DFT results

We ran HSE06 multiphonon and radiative capture coefficients in Shockley-Read-Hall statistics on Ca in a 10 nm thick Ga19In17N36 layer and found that its log10 SRH carrier lifetime is -6.00 s.